Relaxed structures from a DFT study of Ta at the Σ11 (332)[1-10] symmetric tilt grain boundary in fcc Cu

They can include metastable forms and reference structures, such as a clean host or a free molecule. Learned potentials proposed many of the starting structures, and made any amorphous part.

A periodic cell (Cu247Ta), relaxed in r2SCAN with the first 40 atoms held:
248
Lattice="10.1135 0 0 5.0567 11.8591 0 0 0 24.1077" pbc="T T T"
Cu 1.264 0.145 0.593
Cu 3.793 0.145 0.593
Cu 6.321 0.145 0.593
Cu 8.849 0.145 0.593
Cu 2.528 2.314 0.646
Cu 5.057 2.314 0.646
Cu 7.585 2.314 0.646
Cu 10.113 2.314 0.646
Cu 3.793 4.415 1.07
Cu 6.321 4.415 1.07
Cu 8.849 4.415 1.07
Cu 11.377 4.415 1.07
Cu 5.057 6.715 1.414
Cu 7.585 6.715 1.414
Cu 10.113 6.715 1.414
Cu 12.641 6.715 1.414
Cu 6.321 8.959 1.498
Cu 8.849 8.959 1.498
Cu 11.377 8.959 1.498
Cu 13.906 8.959 1.498
Cu 3.793 3.03 22.609
Cu 6.321 3.03 22.609
Cu 8.849 3.03 22.609
Cu 11.377 3.03 22.609
Cu 2.528 0.786 22.694
Cu 5.057 0.786 22.694
Cu 7.585 0.786 22.694
Cu 10.113 0.786 22.694
Cu 6.321 10.344 23.037
Cu 8.849 10.344 23.037
Cu 11.377 10.344 23.037
Cu 13.906 10.344 23.037
Cu 3.793 6.074 23.515
Cu 6.321 6.074 23.515
Cu 8.849 6.074 23.515
Cu 11.377 6.074 23.515
Cu 5.057 8.244 23.462
Cu 7.585 8.244 23.462
Cu 10.113 8.244 23.462
Cu 12.641 8.244 23.462
Cu 5.056 10.943 2.36
Cu 7.586 10.943 2.359
Cu 10.114 10.944 2.36
Cu 12.642 10.943 2.36
Cu 1.264 1.301 2.692
Cu 3.793 1.299 2.698
Cu 6.321 1.3 2.697
Cu 8.848 1.299 2.699
Cu 2.529 3.439 2.98
Cu 5.057 3.444 2.982
Cu 7.584 3.444 2.982
Cu 10.112 3.44 2.98
Cu 3.793 5.644 3.294
Cu 6.321 5.643 3.295
Cu 8.849 5.644 3.293
Cu 11.378 5.641 3.284
Cu 5.059 7.874 3.578
Cu 7.584 7.874 3.577
Cu 10.113 7.874 3.575
Cu 12.643 7.874 3.576
Cu 6.32 9.927 4.177
Cu 8.849 9.926 4.177
Cu 11.377 9.926 4.176
Cu 13.905 9.926 4.178
Cu 2.526 0.216 4.607
Cu 5.056 0.215 4.612
Cu 7.583 0.215 4.614
Cu 10.113 0.216 4.608
Cu 1.263 2.391 4.913
Cu 3.794 2.395 4.917
Cu 6.32 2.397 4.918
Cu 8.845 2.395 4.917
Cu 2.526 4.573 5.195
Cu 5.057 4.58 5.208
Cu 7.584 4.58 5.208
Cu 10.114 4.574 5.194
Cu 3.792 6.774 5.515
Cu 6.322 6.772 5.519
Cu 8.85 6.773 5.514
Cu 11.378 6.77 5.504
Cu 5.057 8.887 6.016
Cu 7.586 8.887 6.015
Cu 10.117 8.885 6.019
Cu 12.639 8.886 6.019
Cu 6.321 10.992 6.53
Cu 8.848 10.991 6.527
Cu 11.376 10.989 6.533
Cu 13.907 10.991 6.528
Cu 2.53 1.32 6.835
Cu 5.059 1.316 6.845
Cu 7.583 1.317 6.845
Cu 10.112 1.32 6.835
Cu 3.796 3.5 7.125
Cu 6.322 3.505 7.132
Cu 8.848 3.5 7.126
Cu 11.378 3.496 7.122
Cu 2.53 5.666 7.407
Cu 5.056 5.686 7.436
Cu 7.587 5.685 7.436
Cu 10.114 5.667 7.406
Cu 3.8 7.846 7.847
Cu 8.842 7.845 7.847
Cu 11.379 7.831 7.86
Cu 6.322 7.851 7.853
Cu 5.059 9.901 8.476
Cu 7.58 9.902 8.476
Cu 10.111 9.891 8.486
Cu 12.646 9.891 8.486
Cu 1.264 0.272 8.751
Cu 3.788 0.267 8.756
Cu 6.321 0.251 8.77
Cu 8.853 0.268 8.756
Cu 5.066 2.45 9.065
Cu 7.576 2.45 9.065
Cu 2.53 2.465 9.059
Cu 10.113 2.465 9.06
Cu 8.828 4.576 9.35
Cu 3.812 4.577 9.35
Cu 6.32 4.605 9.358
Cu 11.377 4.591 9.352
Cu 10.061 6.749 9.619
Cu 12.691 6.749 9.619
Cu 5.07 6.828 9.673
Cu 7.569 6.827 9.673
Cu 3.839 8.812 10.571
Cu 6.321 8.818 10.571
Cu 8.802 8.815 10.555
Cu 5.066 11.079 10.646
Cu 7.577 11.079 10.646
Ta 11.377 8.687 10.655
Cu 10.097 11.068 10.656
Cu 12.66 11.068 10.656
Cu 1.266 1.525 10.979
Cu 3.789 1.528 10.98
Cu 6.322 1.52 10.998
Cu 8.856 1.53 10.98
Cu 2.521 3.634 11.408
Cu 5.055 3.617 11.411
Cu 7.586 3.617 11.411
Cu 10.122 3.635 11.407
Cu 11.376 5.859 11.444
Cu 3.801 5.787 11.452
Cu 6.319 5.784 11.461
Cu 8.837 5.785 11.452
Cu 5.069 9.571 12.716
Cu 7.579 9.569 12.714
Cu 6.323 11.746 12.655
Cu 8.839 11.747 12.657
Cu 11.379 11.72 12.658
Cu 13.921 11.749 12.657
Cu 10.087 9.585 12.775
Cu 12.672 9.587 12.775
Cu 3.786 7.462 13.107
Cu 6.322 7.456 13.115
Cu 8.859 7.461 13.108
Cu 11.38 7.475 13.168
Cu 1.266 2.922 13.542
Cu 8.853 2.922 13.549
Cu 2.52 5.167 13.457
Cu 5.053 5.16 13.466
Cu 7.588 5.159 13.466
Cu 10.121 5.168 13.457
Cu 3.792 2.922 13.551
Cu 6.323 2.913 13.553
Cu 2.527 0.944 14.428
Cu 5.057 0.935 14.422
Cu 7.588 0.935 14.423
Cu 10.118 0.943 14.429
Cu 6.321 10.579 14.76
Cu 8.836 10.59 14.78
Cu 11.379 10.585 14.787
Cu 13.92 10.592 14.781
Cu 5.056 8.427 15.035
Cu 7.586 8.427 15.034
Cu 10.107 8.432 15.068
Cu 12.65 8.432 15.069
Cu 3.789 6.228 15.343
Cu 6.32 6.226 15.346
Cu 8.851 6.227 15.344
Cu 11.377 6.219 15.367
Cu 2.53 3.994 15.626
Cu 5.06 3.993 15.629
Cu 7.584 3.992 15.629
Cu 10.115 3.994 15.625
Cu 1.266 1.947 16.248
Cu 3.796 1.945 16.246
Cu 6.322 1.939 16.246
Cu 8.85 1.944 16.247
Cu 5.065 11.657 16.686
Cu 7.58 11.658 16.686
Cu 10.112 11.653 16.684
Cu 12.646 11.653 16.686
Cu 6.322 9.468 16.975
Cu 8.846 9.468 16.984
Cu 11.379 9.467 16.992
Cu 13.912 9.468 16.985
Cu 5.057 7.282 17.262
Cu 7.584 7.282 17.261
Cu 10.113 7.278 17.272
Cu 12.642 7.278 17.273
Cu 3.795 5.088 17.569
Cu 6.322 5.089 17.57
Cu 8.85 5.087 17.568
Cu 11.379 5.081 17.583
Cu 2.529 2.979 18.086
Cu 5.059 2.979 18.084
Cu 7.584 2.979 18.084
Cu 10.114 2.979 18.085
Cu 1.264 0.873 18.605
Cu 3.792 0.869 18.597
Cu 6.32 0.868 18.599
Cu 8.85 0.869 18.598
Cu 5.058 10.532 18.903
Cu 7.585 10.531 18.902
Cu 10.112 10.531 18.905
Cu 12.644 10.531 18.905
Cu 3.792 8.345 19.191
Cu 6.32 8.346 19.188
Cu 8.848 8.345 19.189
Cu 11.377 8.344 19.196
Cu 5.056 6.165 19.492
Cu 7.584 6.165 19.492
Cu 10.113 6.162 19.494
Cu 12.642 6.163 19.495
Cu 3.793 4.014 19.922
Cu 6.321 4.016 19.922
Cu 8.849 4.014 19.922
Cu 11.378 4.01 19.93
Cu 2.53 1.962 20.538
Cu 5.058 1.962 20.536
Cu 7.584 1.962 20.536
Cu 10.111 1.962 20.538
Cu 6.322 11.584 20.814
Cu 8.85 11.586 20.815
Cu 11.378 11.584 20.814
Cu 13.907 11.586 20.815
Cu 5.056 9.382 21.123
Cu 7.586 9.382 21.123
Cu 10.112 9.382 21.125
Cu 12.643 9.382 21.125
Cu 3.793 7.238 21.411
Cu 6.322 7.239 21.411
Cu 8.85 7.238 21.411
Cu 11.378 7.237 21.413
Cu 2.529 5.019 21.747
Cu 5.057 5.019 21.745
Cu 7.586 5.018 21.745
Cu 10.113 5.019 21.747

A periodic cell (Cu247Ta), relaxed in r2SCAN with the first 40 atoms held:
248
Lattice="10.1135 0 0 5.0567 11.8591 0 0 0 24.1077" pbc="T T T"
Cu 1.264 0.145 0.593
Cu 3.793 0.145 0.593
Cu 6.321 0.145 0.593
Cu 8.849 0.145 0.593
Cu 2.528 2.314 0.646
Cu 5.057 2.314 0.646
Cu 7.585 2.314 0.646
Cu 10.113 2.314 0.646
Cu 3.793 4.415 1.07
Cu 6.321 4.415 1.07
Cu 8.849 4.415 1.07
Cu 11.377 4.415 1.07
Cu 5.057 6.715 1.414
Cu 7.585 6.715 1.414
Cu 10.113 6.715 1.414
Cu 12.641 6.715 1.414
Cu 6.321 8.959 1.498
Cu 8.849 8.959 1.498
Cu 11.377 8.959 1.498
Cu 13.906 8.959 1.498
Cu 3.793 3.03 22.609
Cu 6.321 3.03 22.609
Cu 8.849 3.03 22.609
Cu 11.377 3.03 22.609
Cu 2.528 0.786 22.694
Cu 5.057 0.786 22.694
Cu 7.585 0.786 22.694
Cu 10.113 0.786 22.694
Cu 6.321 10.344 23.037
Cu 8.849 10.344 23.037
Cu 11.377 10.344 23.037
Cu 13.906 10.344 23.037
Cu 3.793 6.074 23.515
Cu 6.321 6.074 23.515
Cu 8.849 6.074 23.515
Cu 11.377 6.074 23.515
Cu 5.057 8.244 23.462
Cu 7.585 8.244 23.462
Cu 10.113 8.244 23.462
Cu 12.641 8.244 23.462
Cu 5.057 10.946 2.358
Cu 7.586 10.945 2.358
Cu 10.114 10.945 2.358
Cu 12.641 10.944 2.359
Cu 1.263 1.298 2.696
Cu 3.793 1.294 2.702
Cu 6.32 1.294 2.703
Cu 8.851 1.298 2.697
Cu 2.53 3.436 2.981
Cu 5.057 3.437 2.983
Cu 7.583 3.436 2.981
Cu 10.113 3.433 2.981
Cu 3.794 5.64 3.291
Cu 6.32 5.639 3.291
Cu 8.85 5.633 3.281
Cu 11.377 5.634 3.282
Cu 5.058 7.877 3.575
Cu 7.586 7.877 3.572
Cu 10.115 7.875 3.564
Cu 12.643 7.877 3.572
Cu 6.322 9.932 4.172
Cu 8.851 9.93 4.172
Cu 11.377 9.931 4.173
Cu 13.906 9.932 4.173
Cu 2.522 0.216 4.615
Cu 5.056 0.211 4.625
Cu 7.59 0.217 4.615
Cu 10.114 0.214 4.621
Cu 1.265 2.388 4.92
Cu 3.793 2.385 4.926
Cu 6.319 2.386 4.926
Cu 8.847 2.388 4.921
Cu 2.53 4.566 5.197
Cu 5.057 4.569 5.206
Cu 7.583 4.566 5.197
Cu 10.113 4.563 5.196
Cu 3.795 6.766 5.503
Cu 6.322 6.766 5.504
Cu 8.848 6.753 5.48
Cu 11.382 6.753 5.481
Cu 5.058 8.895 6.005
Cu 7.579 8.891 5.999
Cu 10.116 8.879 5.999
Cu 12.651 8.89 5.999
Cu 6.313 10.995 6.548
Cu 8.837 10.992 6.548
Cu 11.394 10.993 6.549
Cu 13.914 10.995 6.547
Cu 2.526 1.326 6.856
Cu 5.057 1.307 6.864
Cu 7.588 1.327 6.857
Cu 10.114 1.328 6.851
Cu 3.803 3.491 7.136
Cu 6.314 3.491 7.137
Cu 8.85 3.506 7.133
Cu 11.381 3.506 7.131
Cu 7.565 5.65 7.414
Cu 2.553 5.652 7.415
Cu 5.059 5.678 7.427
Cu 10.115 5.667 7.412
Cu 3.81 7.827 7.82
Cu 6.307 7.828 7.821
Cu 8.806 7.769 7.771
Cu 11.423 7.769 7.772
Cu 5.059 9.874 8.507
Cu 7.538 9.86 8.497
Cu 12.695 9.858 8.503
Ta 10.117 9.816 8.595
Cu 1.258 0.271 8.776
Cu 3.778 0.291 8.798
Cu 6.334 0.293 8.8
Cu 8.855 0.272 8.776
Cu 2.522 2.499 9.077
Cu 5.059 2.492 9.086
Cu 7.596 2.5 9.078
Cu 10.116 2.488 9.07
Cu 11.37 4.654 9.35
Cu 3.792 4.636 9.356
Cu 6.324 4.637 9.355
Cu 8.859 4.654 9.35
Cu 10.113 6.924 9.639
Cu 5.056 6.86 9.663
Cu 7.581 6.868 9.653
Cu 12.645 6.869 9.654
Cu 3.797 8.807 10.634
Cu 6.312 8.808 10.634
Cu 8.831 8.779 10.729
Cu 11.389 8.775 10.733
Cu 5.053 11.07 10.659
Cu 7.592 11.058 10.666
Cu 12.628 11.058 10.667
Cu 10.11 11.143 10.757
Cu 1.269 1.543 10.99
Cu 8.856 1.543 10.992
Cu 3.792 1.559 11.015
Cu 6.332 1.56 11.018
Cu 2.524 3.664 11.397
Cu 5.059 3.667 11.403
Cu 7.594 3.665 11.397
Cu 10.116 3.665 11.39
Cu 3.788 5.841 11.447
Cu 6.326 5.841 11.446
Cu 8.857 5.854 11.441
Cu 11.371 5.853 11.441
Cu 5.053 9.588 12.737
Cu 6.311 11.757 12.66
Cu 8.818 11.773 12.695
Cu 11.399 11.771 12.696
Cu 13.906 11.757 12.661
Cu 7.569 9.594 12.768
Cu 10.11 9.606 12.784
Cu 12.65 9.592 12.77
Cu 3.784 7.479 13.127
Cu 6.319 7.48 13.126
Cu 8.842 7.476 13.149
Cu 11.374 7.475 13.15
Cu 1.26 2.928 13.526
Cu 3.79 2.924 13.529
Cu 6.322 2.924 13.53
Cu 8.852 2.927 13.525
Cu 2.523 5.175 13.452
Cu 5.055 5.178 13.453
Cu 7.586 5.175 13.451
Cu 10.111 5.177 13.453
Cu 2.511 0.961 14.447
Cu 5.054 0.956 14.44
Cu 7.597 0.961 14.447
Cu 10.111 0.958 14.438
Cu 6.312 10.596 14.777
Cu 8.842 10.593 14.79
Cu 11.377 10.592 14.791
Cu 13.906 10.595 14.777
Cu 5.053 8.436 15.049
Cu 7.58 8.437 15.06
Cu 10.11 8.435 15.065
Cu 12.64 8.436 15.062
Cu 3.788 6.229 15.345
Cu 6.319 6.229 15.344
Cu 8.846 6.224 15.354
Cu 11.375 6.223 15.354
Cu 2.527 3.991 15.614
Cu 5.056 3.992 15.615
Cu 7.585 3.991 15.614
Cu 10.112 3.993 15.617
Cu 3.79 1.949 16.259
Cu 6.32 1.95 16.259
Cu 1.259 1.954 16.266
Cu 8.851 1.954 16.266
Cu 5.055 11.66 16.691
Cu 7.582 11.658 16.691
Cu 10.112 11.659 16.692
Cu 12.642 11.658 16.691
Cu 6.319 9.471 16.985
Cu 8.848 9.47 16.994
Cu 11.377 9.47 16.994
Cu 13.907 9.471 16.985
Cu 5.054 7.281 17.267
Cu 7.583 7.282 17.267
Cu 10.112 7.279 17.272
Cu 12.64 7.281 17.269
Cu 3.792 5.086 17.564
Cu 6.32 5.086 17.563
Cu 8.849 5.084 17.57
Cu 11.378 5.084 17.571
Cu 2.529 2.983 18.091
Cu 5.055 2.982 18.091
Cu 7.582 2.983 18.092
Cu 10.112 2.984 18.098
Cu 1.262 0.872 18.605
Cu 3.79 0.871 18.605
Cu 6.319 0.871 18.605
Cu 8.846 0.872 18.606
Cu 5.055 10.532 18.906
Cu 7.583 10.531 18.909
Cu 10.112 10.533 18.909
Cu 12.642 10.532 18.908
Cu 3.789 8.345 19.191
Cu 6.319 8.345 19.191
Cu 8.846 8.344 19.195
Cu 11.375 8.344 19.195
Cu 5.055 6.162 19.491
Cu 7.582 6.163 19.49
Cu 10.111 6.162 19.495
Cu 12.64 6.163 19.491
Cu 3.791 4.017 19.926
Cu 6.318 4.017 19.925
Cu 8.846 4.015 19.929
Cu 11.378 4.016 19.929
Cu 2.528 1.964 20.539
Cu 5.055 1.964 20.54
Cu 7.582 1.965 20.539
Cu 10.112 1.963 20.54
Cu 6.321 11.585 20.817
Cu 8.849 11.585 20.818
Cu 11.378 11.585 20.817
Cu 13.906 11.585 20.816
Cu 5.057 9.382 21.123
Cu 7.585 9.381 21.127
Cu 10.113 9.382 21.125
Cu 12.641 9.382 21.126
Cu 3.793 7.238 21.41
Cu 6.321 7.237 21.41
Cu 8.849 7.237 21.413
Cu 11.378 7.237 21.413
Cu 2.529 5.02 21.747
Cu 5.056 5.019 21.748
Cu 7.584 5.02 21.746
Cu 10.113 5.018 21.749

A periodic cell (Cu247Ta), relaxed in r2SCAN with the first 40 atoms held:
248
Lattice="10.1135 0 0 5.0567 11.8591 0 0 0 24.1077" pbc="T T T"
Cu 1.264 0.145 0.593
Cu 3.793 0.145 0.593
Cu 6.321 0.145 0.593
Cu 8.849 0.145 0.593
Cu 2.528 2.314 0.646
Cu 5.057 2.314 0.646
Cu 7.585 2.314 0.646
Cu 10.113 2.314 0.646
Cu 3.793 4.415 1.07
Cu 6.321 4.415 1.07
Cu 8.849 4.415 1.07
Cu 11.377 4.415 1.07
Cu 5.057 6.715 1.414
Cu 7.585 6.715 1.414
Cu 10.113 6.715 1.414
Cu 12.641 6.715 1.414
Cu 6.321 8.959 1.498
Cu 8.849 8.959 1.498
Cu 11.377 8.959 1.498
Cu 13.906 8.959 1.498
Cu 3.793 3.03 22.609
Cu 6.321 3.03 22.609
Cu 8.849 3.03 22.609
Cu 11.377 3.03 22.609
Cu 2.528 0.786 22.694
Cu 5.057 0.786 22.694
Cu 7.585 0.786 22.694
Cu 10.113 0.786 22.694
Cu 6.321 10.344 23.037
Cu 8.849 10.344 23.037
Cu 11.377 10.344 23.037
Cu 13.906 10.344 23.037
Cu 3.793 6.074 23.515
Cu 6.321 6.074 23.515
Cu 8.849 6.074 23.515
Cu 11.377 6.074 23.515
Cu 5.057 8.244 23.462
Cu 7.585 8.244 23.462
Cu 10.113 8.244 23.462
Cu 12.641 8.244 23.462
Cu 5.057 10.949 2.364
Cu 7.586 10.95 2.364
Cu 10.114 10.947 2.36
Cu 12.642 10.947 2.36
Cu 1.265 1.305 2.702
Cu 3.792 1.305 2.701
Cu 6.322 1.305 2.696
Cu 8.851 1.305 2.7
Cu 2.528 3.448 2.985
Cu 5.056 3.447 2.984
Cu 7.586 3.447 2.983
Cu 10.114 3.448 2.986
Cu 3.791 5.65 3.295
Cu 8.851 5.65 3.294
Cu 11.378 5.649 3.294
Cu 6.321 5.651 3.288
Cu 5.057 7.886 3.574
Cu 7.587 7.886 3.575
Cu 10.114 7.888 3.571
Cu 12.642 7.887 3.572
Cu 6.321 9.939 4.176
Cu 8.849 9.941 4.183
Cu 11.377 9.94 4.182
Cu 13.905 9.94 4.182
Cu 2.527 0.23 4.625
Cu 5.057 0.228 4.616
Cu 7.583 0.228 4.615
Cu 10.113 0.23 4.623
Cu 1.264 2.409 4.928
Cu 3.79 2.407 4.923
Cu 6.321 2.407 4.918
Cu 8.851 2.407 4.923
Cu 2.527 4.589 5.211
Cu 5.058 4.593 5.2
Cu 7.586 4.593 5.199
Cu 10.116 4.589 5.21
Cu 3.792 6.789 5.51
Cu 6.323 6.787 5.507
Cu 8.854 6.789 5.509
Cu 11.379 6.788 5.508
Cu 5.058 8.905 6.015
Cu 7.586 8.906 6.016
Cu 10.116 8.904 6.017
Cu 12.641 8.903 6.017
Cu 6.321 11.012 6.539
Cu 8.849 11.012 6.542
Cu 11.378 11.011 6.539
Cu 13.907 11.011 6.542
Cu 5.056 1.341 6.845
Cu 7.591 1.341 6.844
Cu 2.529 1.345 6.861
Cu 10.118 1.344 6.859
Cu 3.796 3.527 7.132
Cu 6.325 3.529 7.121
Cu 8.854 3.526 7.131
Cu 11.381 3.521 7.149
Cu 2.529 5.702 7.429
Cu 5.057 5.704 7.421
Cu 7.591 5.704 7.42
Cu 10.118 5.702 7.429
Cu 3.792 7.861 7.847
Cu 6.322 7.857 7.837
Cu 8.853 7.861 7.846
Cu 11.379 7.858 7.848
Cu 5.061 9.904 8.47
Cu 7.582 9.904 8.472
Cu 10.113 9.907 8.474
Cu 12.643 9.907 8.474
Cu 1.267 0.3 8.796
Cu 3.794 0.283 8.771
Cu 6.324 0.289 8.759
Cu 8.853 0.283 8.77
Cu 2.533 2.486 9.111
Cu 5.068 2.501 9.053
Cu 7.58 2.501 9.054
Cu 10.119 2.486 9.109
Cu 6.322 4.644 9.342
Cu 3.798 4.645 9.353
Cu 8.847 4.644 9.352
Cu 11.38 4.631 9.367
Cu 10.119 6.84 9.66
Cu 12.637 6.841 9.661
Cu 5.061 6.854 9.654
Cu 7.583 6.853 9.653
Cu 3.778 8.805 10.543
Cu 8.864 8.806 10.544
Cu 6.321 8.8 10.57
Cu 11.378 8.82 10.557
Cu 5.049 11.025 10.642
Cu 7.598 11.025 10.642
Cu 10.123 11.064 10.636
Cu 12.636 11.064 10.636
Cu 3.86 1.545 10.986
Cu 6.327 1.526 10.979
Cu 8.794 1.545 10.984
Ta 1.27 1.483 11.272
Cu 2.567 3.701 11.422
Cu 5.077 3.655 11.4
Cu 7.569 3.653 11.399
Cu 10.078 3.698 11.421
Cu 6.322 5.825 11.447
Cu 11.378 5.845 11.463
Cu 3.814 5.857 11.452
Cu 8.829 5.854 11.452
Cu 8.825 11.701 12.617
Cu 11.377 11.715 12.634
Cu 13.932 11.701 12.617
Cu 5.015 9.426 12.708
Cu 7.629 9.425 12.708
Cu 10.12 9.54 12.701
Cu 12.637 9.54 12.701
Cu 6.323 11.403 12.733
Cu 3.761 7.415 13.184
Cu 6.32 7.4 13.178
Cu 8.88 7.414 13.182
Cu 11.377 7.457 13.159
Cu 3.789 2.902 13.535
Cu 8.855 2.904 13.538
Cu 5.056 5.144 13.464
Cu 7.586 5.144 13.464
Cu 2.534 5.179 13.473
Cu 10.108 5.177 13.473
Cu 6.322 2.899 13.55
Cu 11.38 2.987 13.582
Cu 2.495 0.918 14.352
Cu 5.045 0.905 14.393
Cu 7.598 0.906 14.392
Cu 10.147 0.919 14.351
Cu 8.838 10.555 14.741
Cu 11.377 10.56 14.742
Cu 13.915 10.557 14.741
Cu 6.32 10.496 14.855
Cu 5.051 8.39 15.073
Cu 7.59 8.389 15.072
Cu 10.115 8.423 15.066
Cu 12.64 8.424 15.066
Cu 3.795 6.198 15.378
Cu 6.32 6.186 15.376
Cu 8.845 6.199 15.378
Cu 11.376 6.212 15.367
Cu 2.532 3.991 15.644
Cu 5.053 3.966 15.627
Cu 7.59 3.966 15.627
Cu 10.113 3.991 15.643
Cu 1.266 1.93 16.215
Cu 3.781 1.915 16.209
Cu 6.321 1.916 16.214
Cu 8.862 1.915 16.208
Cu 5.056 11.644 16.667
Cu 7.587 11.643 16.666
Cu 10.112 11.634 16.657
Cu 12.645 11.635 16.656
Cu 6.323 9.436 17.024
Cu 8.847 9.46 16.984
Cu 11.379 9.462 16.981
Cu 13.912 9.461 16.983
Cu 5.058 7.261 17.287
Cu 7.585 7.261 17.286
Cu 10.113 7.272 17.278
Cu 12.643 7.272 17.279
Cu 3.796 5.071 17.59
Cu 6.322 5.061 17.582
Cu 8.849 5.072 17.589
Cu 11.379 5.078 17.587
Cu 2.53 2.958 18.072
Cu 5.056 2.953 18.066
Cu 7.587 2.953 18.065
Cu 10.114 2.959 18.07
Cu 1.264 0.857 18.584
Cu 3.794 0.854 18.584
Cu 6.32 0.851 18.577
Cu 8.847 0.854 18.584
Cu 5.057 10.527 18.905
Cu 7.586 10.527 18.905
Cu 10.112 10.524 18.896
Cu 12.644 10.525 18.896
Cu 3.792 8.341 19.196
Cu 6.32 8.332 19.211
Cu 8.847 8.34 19.197
Cu 11.377 8.342 19.194
Cu 5.057 6.152 19.504
Cu 7.583 6.153 19.504
Cu 10.113 6.157 19.502
Cu 12.642 6.158 19.503
Cu 3.794 3.998 19.919
Cu 6.321 3.996 19.918
Cu 8.848 3.998 19.918
Cu 11.378 4 19.919
Cu 5.057 1.948 20.527
Cu 7.584 1.948 20.526
Cu 10.113 1.95 20.527
Cu 2.529 1.95 20.528
Cu 6.322 11.583 20.813
Cu 8.851 11.581 20.812
Cu 11.378 11.58 20.808
Cu 13.906 11.581 20.812
Cu 5.056 9.381 21.127
Cu 7.586 9.381 21.127
Cu 10.113 9.382 21.124
Cu 12.642 9.382 21.124
Cu 3.793 7.236 21.414
Cu 6.321 7.235 21.42
Cu 8.849 7.236 21.414
Cu 11.378 7.238 21.415
Cu 2.53 5.014 21.744
Cu 5.057 5.013 21.744
Cu 7.585 5.013 21.744
Cu 10.113 5.013 21.744
